Crystal & Symmetry & System & Method & Remark & Result \\
\hline
3/4-ML F-covered AlN(0001) (ML = one F per top Al) after uptake of 4.0 HF per nm² & - & reaction HF(g) → HF(surface, split or whole), 1.00 nm² cell & RPA@PBEsol//r2SCAN+rVV10 & not checked against measurements; a rebuilt layer, which a real surface needn't reach; the polar slab has an unscreened field & mean differential reaction energy over the range from zero to this coverage -2.18 eV \\
hexagonal TaN (tantalum nitride) & P-62m & diffusion of interstitial titanium & r2SCAN & - & Bader charge of Ti in the lowest-energy configuration 1.09 e; magnetic moment of the titanium atom in the minimum-energy configuration 0 μB; ΔV_rel (ground state) 14.7 Å3; shortest Ti–N interatomic distance in the most stable configuration 2.22 Å; shortest Ti–Ta interatomic distance in the most stable configuration 2.33 Å \\
m-HfO2(001) on a-SiO2 & - & O atom (bonded to 1 H at 0.96 Å and 3 Hf at 2.18 to 2.25 Å; bonded to the added H; 5.9 Å into the monoclinic HfO2 from the interface) at interstitial H (charge +1; 5.6 Å into the monoclinic HfO2 from the interface) in a stack & HSE06 ΔSCF & atoms' shifts narrowly missed their lab check; one small model of the interface & E_B(O 1s, with defect) − E_B(O 1s, same atom without defect) 2.60 eV \\
GaAs (gallium arsenide) & - & N_As–S_As pair, charge 0, spin 1/2, about Cs symmetry, nucleus: N with 4 Ga at 2.04 to 2.08 Å, part of the defect, 2.08 Å from the atom with the most spin & DD-PBE0 on HSE06 geometries & this charge is never the stable one; probably depends on the cell's size & isotropic hyperfine parameter A_iso of ¹⁴N 106 MHz; ¹⁴N anisotropic hyperfine constant b (A∥ = a + 2b) 1.75 MHz; ¹⁴N NQCC -0.28 MHz; Voronoi spin population of the atom 0.082 electrons \\
O at the coincidence interface of Cu(111) with two sheets of 2H-MoS2 & - & most stable interstitial site, one solute atom per 1.04 nm², matched at 19:12 surface cells, rotated by 6.6°, MoS2 strained by -0.2% and -0.2% & r2SCAN+rVV10 & not checked against measurements; an idealized interface, with no sites tried inside the MoS2 & E_seg relative to an interstitial site in bulk Cu (negative if bound) -0.87 eV \\
rutile germanium dioxide & P42/mnm & Sc_Ge defect, charge 0, spin 1/2, about Cs symmetry, nucleus: Sc with 6 O at 1.96 to 2.16 Å, part of the defect, 2.16 Å from the atom with the most spin & HSE06 & transition-metal guests' couplings missed their lab check & A(⁴⁵Sc) principal value of smallest magnitude -10.8 MHz; middle-magnitude principal ⁴⁵Sc HFCC -11.6 MHz; scandium-45 principal hyperfine parameter of greatest magnitude -11.7 MHz; ⁴⁵Sc hyperfine A_iso (core-polarization term) 1.17 MHz \\
Al substituting for Co at the coincidence interface of Si-terminated CoSi2(111) with bcc Ta(110) & - & most stable site, one solute atom per 1.22 nm², matched at 5:8 surface cells, rotated by 24.7°, Ta strained by 0.5% and -1.5% & r2SCAN & an idealized interface, with no sites tried inside the Ta & nearest Si neighbor distance of the Al solute 2.50 Å; nearest Ta neighbor distance of the Al solute 2.73 Å; nearest Co neighbor distance of the Al solute 3.42 Å; Bader charge on the Al solute atom 1.52 e; aluminum solute atomic volume from Voronoi analysis 15.1 Å3 \\
reaction of HF with Sc(OH)2(H2O)–NHSc(OH)2(H2O) (model compound for ScN) that cleaves the Sc–N linkage in aqueous solution & - & 3 further explicit waters, etchant at 1 mol/L, a path on which the metal first binds the new group & B3LYP-D4/C-PCM & this method missed its lab check; the metal has fewer neighbors than in many solids, so may react far more easily than its film; the metal may hold too few waters; ωB97M-V's barriers on metals are below measured ones; forms with a further bridge, which can be much lower, were left out & Gibbs free energy increase at 25 °C between the two points that define the ωB97M-V barrier 50.9 kJ mol⁻¹ \\
MgF2(110) & - & ligand transfer F* + Si(CH3)3(NMe2) → NMe2* + SiF(CH3)3, which hands NMe2 to a top Mg atom (originally bonded to 5 F), 1.58 nm² cell & rev-vdW-DF2//r2SCAN+rVV10 & not checked against measurements & adsorption energy before reaction (negative if bound) -1.09 eV; energy change of reaction, separated reactants to products after desorption 1.40 eV; reaction energy to the adsorbed products, referenced to the separated reactants, excluding desorption 0.63 eV; reaction energy of the product desorption step 0.78 eV \\
bilayer of GaSe-type GaInS2 (S-Ga-In-S from the bottom) on SnS2 in AbC AccA stacking & - & sites lettered from the bottom, anions in capitals, strained to a common lattice & r2SCAN+rVV10 & not checked against measurements & spacing of the atomic planes bounding the van der Waals gap 3.106 Å; potential step (top vacuum minus bottom vacuum) -390.0 mV; rigid-layer shear mode frequency 16.9 cm⁻¹; rigid-layer compressional mode frequency 30.5 cm⁻¹; interlayer charge transfer (electrons moved from the lower to the upper layer) -1.94 ×10¹² cm⁻² \\
reaction Ru(CO)4* → Ru(CO)3* + CO* on Ru/Si-terminated CsCl-type RuSi(110) precovered with 5.1 Cl per nm² & - & 0.97 nm² cell & harmonic transition-state theory on optB88-vdW//rev-vdW-DF2 & the same calculation in rev-vdW-DF2 missed its lab check on clean surfaces' barriers; the barrier may be too high, as the path starts above the reactants' lowest state; the saddle has no imaginary mode on a rigid slab; the layer rearranges into a higher form than its reference, and a lower one may exist; may be too fast, as any rise to the separated fragments isn't counted & common logarithm of the reaction probability per surface collision from the gas phase at 300 °C, layer blocking not included 0.0 \\
IrO2 & P42/mnm & Mn on O's site, rich limits set by the pure elements or spontaneous vacancies, ignoring other compounds & optB86b-vdW on r2SCAN geometries & not checked against measurements & solution energy of Mn under Ir-rich conditions, relative to bulk Mn 2.87 eV; solution energy of Mn under O-rich conditions, relative to bulk Mn 4.29 eV \\
gaseous Sb(vinyl)Cl2 & - & name: dichloro(vinyl)antimony & binary-encounter-Bethe (BEB) theory on G0W0 levels//ωB97X-D3(BJ) & not checked against measurements & total electron ionization cross section at 10 eV 0.0135 Å²; total electron ionization cross section at 12 eV 0.619 Å²; total electron ionization cross section at 15 eV 2.98 Å²; total electron ionization cross section at 20 eV 6.98 Å²; total electron ionization cross section at 30 eV 12.3 Å²; total electron ionization cross section at 50 eV 16.1 Å² \\
amorphous InGaZnO_x (In/Ga/Zn molar ratio 1/4/1) & - & H atom (of a hydroxyl; nearest O at 0.974 and 1.91 Å; its O has Ga at 1.88 Å (which has 4 O), In at 2.10 Å (6 O)) at interstitial H (charge -1; as a hydroxyl; nearest metals Ga at 2.5 Å, Ga at 2.6 Å, In at 2.8 Å, Ga at 2.8 Å and Ga at 3.6 Å) & r2SCAN & such values missed their lab check, which had only other elements; a learned potential made the glass; metals trap two of the electrons, and in HSE06 such forms are almost never as stable as charge +1 & C_Q(²H) 0.261 MHz; electric field gradient asymmetry parameter 0.09 \\
acetic acid adsorbed on hydroxylated MgO(111), with 13.1 bridging OH per nm² & - & coverage 1.09 per nm², intact & r2SCAN+rVV10 & not checked against measurements & adsorption energy E_ads (negative = exothermic) -0.89 eV \\
wurtzite GaN & P63mc & Ca on Ga's site, charge -1 & PBEsol (partly with r2SCAN force constants) + T-matrix & not checked against measurements; the defect's scattering is probably a little low; a charged defect's resonance can depend on the cell's size & lowest frequency of resonant phonon scattering, identified from phase shifts, sharp or broad 3.8 THz \\